Within HSE06, CuAg3In4S8 in Pm (remark: doubtful: it includes the strain energy of another functional's geometry) is found to have a mixing energy relative to AgInS<sub>2</sub> and CuInS<sub>2</sub> in the Ama2 structure of 11.80 meV per atom.